Computed values

crystal & space group & case & theory & remark & result \\
\hline
hexagonal Sc$_{10}$In$_{3}$Te$_{3}$ & P-62m, #189 & neutral Sc antisite on the In site, 32-atom cell & HSE & - & average DOS within approximately ±0.4 eV of the Fermi level 0.617 states/eV per atom \\
Mg6Ir & Cmcm & neutral Ir vacancy, 42-atom cell & mBEEF & - & average DOS within approximately ±0.4 eV of the Fermi level 0.420 states/eV per atom \\
hexagonal BaIr & P6$_{3}$/mmc, #194 & - & r²SCAN & - & average DOS within approximately ±0.4 eV of the Fermi level 1.157 states/eV per atom \\
In4Ga3AlSe8 & P-42m & neutral Al-on-In antisite, 32-atom cell & GGA-PBEsol & - & average DOS within approximately ±0.4 eV of the Fermi level 0.126 states/eV per atom \\
orthorhombic Nb$_{6}$TaMo$_{4}$Ti & Immm, #71 & - & GGA-PBEsol & - & average DOS within approximately ±0.4 eV of the Fermi level 1.007 states/eV per atom; Nb$_{6}$Mo$_{5}$Ti–Nb$_{6}$Ta$_{5}$Ti mixing energy (Immm endmembers as reference) 0.177 meV atom⁻¹ \\
Ti3InAl2 & P4/mmm & Nb substituting for Ti (next to 8 Al and 4 Ti), 1 in 12 & HSE & - & average DOS within approximately ±0.4 eV of the Fermi level 0.520 states/eV per atom \\
orthorhombic Nb$_{5}$Co$_{6}$Pt & Immm, #71 & - & HSE & - & average DOS within approximately ±0.4 eV of the Fermi level 0.720 states/eV per atom \\
MnFe2ZnN & P4/mmm & Ni substituting for Fe, 1 in 12 & GGA-PBEsol & - & average DOS within approximately ±0.4 eV of the Fermi level 0.845 states/eV per atom; spin polarization near E$_{F}$ -16.08 %; total spin magnetic moment of the cell 22.52 μ_B; largest single-site spin moment (m$_{max}$) 1.435 μ_B \\
orthorhombic GeSi$_{6}$C & Amm2, #38 & substitutional Bi impurity at the Ge site, 1 in 4 & GGA-PBEsol & - & average DOS within approximately ±0.4 eV of the Fermi level 0.167 states/eV per atom \\
Zr2CoNi9 & P4/mmm & neutral Zr vacancy, 48-atom cell & BEEF-vdW & - & average DOS within approximately ±0.4 eV of the Fermi level 0.933 states/eV per atom; spin polarization near E$_{F}$ -52.38 %; largest single-site spin moment (m$_{max}$) 1.971 μ_B \\
monoclinic SnGe & Cm, #8 & substitutional Bi impurity at the Ge site (next to 2 Ge and 2 Sn), 1 in 18 & HSE & - & average DOS within approximately ±0.4 eV of the Fermi level 0.111 states/eV per atom \\
CrFe4Rh & F-43m & neutral Fe vacancy, 24-atom cell & DFT-LDA & doubtful & average DOS within approximately ±0.4 eV of the Fermi level 1.226 states/eV per atom; spin polarization near E$_{F}$ 9.55 %; total spin magnetic moment of the cell 18.27 μ_B; largest single-site spin moment (m$_{max}$) 1.864 μ_B \\
monoclinic Ti$_{5}$Ru$_{8}$Al$_{3}$ & P2/m, #10 & neutral Ru antisite on the Ti site (next to 1 Al, 8 Ru and 5 Ti), 32-atom cell & HSE & - & average DOS within approximately ±0.4 eV of the Fermi level 0.357 states/eV per atom \\
orthorhombic Ni$_{2}$SnAs & Pmmn, #59 & - & N12 & - & average DOS within approximately ±0.4 eV of the Fermi level 0.499 states/eV per atom \\
hexagonal Hf$_{6}$PdIn$_{2}$ & P-62m, #189 & neutral In antisite on the Hf site (13-fold site), 27-atom cell & DFT-LDA & - & average DOS within approximately ±0.4 eV of the Fermi level 0.875 states/eV per atom \\
cubic Hf$_{3}$Ag & Pm-3n, #223 & - & GGA-PBEsol & - & average DOS within approximately ±0.4 eV of the Fermi level 1.067 states/eV per atom \\
tetragonal Lu$_{2}$SeS & P4/mmm, #123 & - & r2SCAN+D4+SOC & - & average DOS within approximately ±0.4 eV of the Fermi level 0.402 states/eV per atom \\
hexagonal Ta$_{3}$PbS$_{6}$ & P6$_{3}$/mcm, #193 & - & HSE12s & - & average DOS within approximately ±0.4 eV of the Fermi level 0.253 states/eV per atom \\
orthorhombic Mg$_{3}$Au$_{2}$In & Pmc2$_{1}$, #26 & neutral In vacancy, 24-atom cell & r2SCAN+rVV10 & - & average DOS within approximately ±0.4 eV of the Fermi level 0.313 states/eV per atom \\
tetragonal Sc$_{2}$Ge & P4/nmm, #129 & - & HSE & - & average DOS within approximately ±0.4 eV of the Fermi level 0.393 states/eV per atom \\
2H-VS$_{2}$ & - & - & rev-vdW-DF2 & - & average DOS within approximately ±0.4 eV of the Fermi level 0.544 states/eV per atom; spin polarization near E$_{F}$ -17.01 %; largest single-site spin moment (m$_{max}$) 0.684 μ_B \\
Ta5Nb2C7 & R-3m & V substituting for Ta (site 2 of 3), 20% V & HSE & - & average DOS within approximately ±0.4 eV of the Fermi level 0.289 states/eV per atom \\
orthorhombic AgCuNiSn & Ama2, #40 & - & r²SCAN & - & average DOS within approximately ±0.4 eV of the Fermi level 0.411 states/eV per atom \\
B20 PdAl & - & substitutional Zn impurity at the Pd site, 1 in 16 & vdW-DF-cx & - & average DOS within approximately ±0.4 eV of the Fermi level 0.178 states/eV per atom \\